Calculated properties

r²SCAN+rVV10 gives the (0001) surface of KTaSe2 (P63/mmc) (remark: may be polar) a surface energy of 1.06 J/m². r²SCAN predicts that a (401)-oriented surface of Tb4Ba3O9 (P21) has a surface energy of 0.93 J/m². r²SCAN predicts that a (231)-oriented surface of Ni4Co (I4/m) has a surface energy of 2.46 J/m². r²SCAN gives the (010) surface of RaAg (Cmcm) a surface energy of 0.26 J/m². r²SCAN predicts that a (310)-oriented surface of Pd4Fe (I4/m) has a surface energy of 1.72 J/m². r²SCAN gives the (211) surface of SrLaAlSiO6 (F-43m) (another cut) (remark: may be polar) a surface energy of 2.52 J/m². r²SCAN gives a (221)-oriented surface of MnLaB4 (Cmmm) a surface energy of 1.77 J/m². r²SCAN gives a (11-1)-oriented surface of Hf2Au3NaO6 (C2/m) a surface energy of 0.98 J/m². r²SCAN gives a (01-11)-oriented surface of TaHfCN (P-3m1) a surface energy of 2.49 J/m². r²SCAN+U predicts that a (001)-oriented surface of inverse spinel nickel aluminum oxide (Imma) (remark: may be polar) has a surface energy of 2.01 J/m². r²SCAN gives the (0001) surface of Au10Ga2Al33N35 (P3m1) a surface energy of 1.01 J/m². r²SCAN+rVV10 gives a (0001)-oriented surface of GePH (R3m) a surface energy of 0.16 J/m². r²SCAN+rVV10 gives a (100)-oriented surface of oxygen difluoride (Aea2) a surface energy of 0.09 J/m². r²SCAN gives a (114)-oriented surface of Al4CuSc (I4/mmm) a surface energy of 1.40 J/m². r²SCAN gives the (110) surface of MgGaF3 (Pm-3m) a surface energy of 0.48 J/m². r²SCAN+U predicts that a (010)-oriented surface of beta-chromium(III) phosphate has a surface energy of 1.12 J/m². r²SCAN predicts that a (101)-oriented surface of Al4La4Ge6Si12O13 (Immm) (remark: may be polar) has a surface energy of 1.62 J/m². r²SCAN predicts that a (0001)-oriented surface of Al2Mg2O5 (P-3m1) has a surface energy of 0.10 J/m². r²SCAN gives a (112)-oriented surface of Sn4Pt4HfLu3 (I-42m) a surface energy of 1.40 J/m². r²SCAN+U gives a (10-12)-oriented surface of ThCrAsO6 (P-31c) a surface energy of 1.21 J/m². r²SCAN predicts that the (01-18) surface of Li4H (R-3m) (remark: perhaps lowered by a distortion) has a surface energy of 0.44 J/m². r²SCAN predicts that a (001)-oriented surface of Pb5In4Ca (Cmmm) has a surface energy of 0.39 J/m². r²SCAN predicts that a (210)-oriented surface of InCa3O (Pm-3m) has a surface energy of 0.91 J/m². r²SCAN predicts that a (010)-oriented surface of GaP2 (Cmc21) has a surface energy of 0.05 J/m².